DFT results

Si-for-Zr substitution in the TiN(001)/a-ZrO2/TiN(001) stack (excess O: 5.2 nm⁻²), 2.5 Å from the outermost atomic plane of the electrode at interface 1, coordinated by 1 N and 6 O, 8.6×10¹³ cm⁻² / HSE (remark: one site in one model; includes a wider rearrangement of the stack; a hybrid's energy for a metal is a doubtful reference; not checked against measurements) / formation energy E_f with E_F set by the electrode (Si and hcp Zr references) 2.87 eV